Calculated properties

formula  system  theory  remark  result
unsupported 6-cation-layer slab model of the rutile (P42/mnm) TiO2 (110) surface  p(2×1), clean surfaces, 1 substitutional Al at Ti sites with 1 F at O sites per 38 Å² cell, dopants in the second cation layer from the surface  one-shot HSE06 on r2SCAN+rVV10 orbitals and geometries  not checked against measurements  solution energy (taking up corundum and HF and giving off rutile TiO2 and H2O) -0.510 eV per Al
slab model of the orthorhombic Pca21 ZrO2 (111) surface (free-standing, 6 cation layers)  P ∥ c, 1×2 supercell of area 92 Å², 2 OH⁻/H⁺ adsorbate pairs on the +/− polar faces, 2 Al on Zr sites plus 1 V_O, dopants in the first cation layer at the + face  r2SCAN on r2SCAN+rVV10 geometries  not checked against measurements; includes a lasting rearrangement of the host  solution energy E_sol with respect to α-alumina and monoclinic ZrO2 0.302 eV per Al